HfZrO4 (Pc), Sc on Hf's site next to Ta on Hf's site, an ordered alloy | HSE06 (remark: some electrons of Sc_Hf–Ta_Hf(-5) may be the host's own) | net magnetic moment of the defect with charge -5 1 μ_B
Hf₂Pt₂InSb (I4̄2d, no. 122), (112)-oriented surface, outermost layer 2 Hf, subsurface 2 Pt, from the bulk band edges | HSE06 | conduction band minimum below the vacuum level 2.65 eV